DFT results

| Crystal | Case | Functional | Remark | Surface reaction energy ΔE, each adsorbate in its own cell [eV] |
|---|---|---|---|---|
| the reaction Hf(NH2)CpCl2* → Hf(NH2)Cl2* + (Cp)* on Hf/N-terminated HfN(100) | - | rev-vdW-DF2 | this method puts whole depositions too far uphill | 0.58 |
| NH3(a) + Cl(a) → NH2(a) + HCl(a) on Mo5Si3(110) (Si-terminated) | - | r2SCAN+rVV10//rev-vdW-DF2 | not checked against measurements | 1.16 |
| surface reaction H2O(ads) + I(ads) → HI(ads) + OH(ads) on Mo(110) bearing 6.2 preadsorbed I per nm² | 1.12 nm² cell | r2SCAN+rVV10//rev-vdW-DF2 | not checked against measurements | 1.09 |
| the reaction SiClF* → SiF* + Cl* on Si-terminated ZrSi2(021) (axes c < a < b) | - | RPBE//rev-vdW-DF2 | not checked against measurements | -0.60 |